Simulation summary

At the PBEsol level, monoclinic ordered Sn0.125Si0.875 (Cm) ((001)-plane biaxial strain: -0.8%) (remark: without LO-TO splitting) shows a maximum zone-center phonon frequency (no LO-TO splitting) of 506 cm⁻¹. At the HSE06 level, Ba2AlTaO6 (Fm-3m) shows a computed energy gap of 5.17 eV. According to TPSS, rhombohedral CaBaSbBr (R-3m) (remark: doubtful: it includes the strain energy of another functional's geometry) has a heat of formation of -1.60 eV/atom. According to PBEsol+DMFT, orthorhombic ordered W0.5Mo0.5Si0.5Ge1.5 (Amm2) has a largest persistent d-electron local moment in the paramagnet of 0.028 Bohr magnetons, a largest unscreened (instantaneous) d-shell local moment of 1.697 Bohr magnetons and a quasiparticle mass renormalisation of 1.037. According to PBEsol, PbHgSTe (Cm) has a heat of formation of -0.24 eV/atom. At the r2SCAN+D3(BJ) level, SiO2 (Ibam) (at 6 GPa) shows a lattice parameter a of 4.901 angstrom, a cell parameter along the b axis of 5.648 angstrom, a lattice parameter c of 4.662 angstrom, a ρ_calc of 3.093 g/cm³, a mean nearest-neighbour distance of 1.649 angstrom and a mean distance between the oxygen site and the 2 closest atoms of 1.649 angstrom. When SiO2 (phase not stated) at ambient pressure is measured, the density is 2.6 g/cm³ (not fused silica). At the AM05 level, hexagonal Al3Cu2Y (P6/mmm) shows a mean atomic volume of 16.1 Å^3/atom. According to PBEsol, tetragonal ScHg2CuSe4 (I-4) has a m_e* of 0.18 m_0. At the EAM (force field) level, tetragonal PdAu6 (P4/mmm) shows a Hill-averaged shear modulus G_H of 28.89 GPa, a VRH Young's modulus of 81.60 GPa, an elastic constant C11 of 174.1 GPa, an elastic constant C12 of 151.1 GPa, an elastic constant C13 of 141.3 GPa and an elastic constant C33 of 179.7 GPa. According to vdW-DF3-opt1, tetragonal AlZnBO4 (I-4) ((001)-plane biaxial strain: -1.6%) has a total energy per atom referenced to zero strain of 3.116 meV per atom and an average in-plane stress (tensile positive) of -2.854 GPa. At the PBEsol level, rhombohedral Sn2Ag (R-3m) shows a product of resistivity and electron mean free path along the c direction of 9.252 10⁻¹⁶ Ω m². According to PBEsol, Ge2Sn4SiC (Amm2) (-0.8% uniaxial strain along [100]) (remark: without LO-TO splitting) has a maximum zone-center phonon frequency (no LO-TO splitting) of 493 cm⁻¹. At the PBEsol level, trigonal Al3Ru2 (P-3m1) (remark: without LO-TO splitting) shows a maximum zone-center phonon frequency (no LO-TO splitting) of 372 cm⁻¹. At the PET-OMat-S (machine-learned potential) level, tetragonal CoCd4 (I4/m) ((001)-plane biaxial strain: +0.75%) shows a mean atomic volume of 19.7 Å^3/atom. At the PET-MAD-S 1.6 (machine-learned potential) level, Ag2SiS3 (Imm2) shows a max. Γ phonon freq. (computed cell) of 576.7 cm⁻¹. According to HSE03, Zr2CS MAX phase ((10-10) in-plane biaxial strain of +3%, no out-of-plane cell relaxation) has an average DOS within approximately ±0.2 eV of the Fermi level of 0.201 states/eV per atom.